Q: What does r2SCAN with spin-orbit coupling in second variation give for tetragonal Pt2CoFe (P4/mmm)?
A: The orbital magnetic moment of the most magnetic atom (r2SCAN) is 0.058 μ_B.

Task: estimate the r2SCAN with spin-orbit coupling in second variation result for orthorhombic Fe3WP2 (Pmn2_1).
Answer: orbital magnetic moment of the most magnetic atom (r2SCAN) 0.077 μ_B

Q: What does r2SCAN with spin-orbit coupling in second variation give for hexagonal diiron phosphide?
A: The orbital magnetic moment of the most magnetic atom (r2SCAN) is 0.054 μ_B.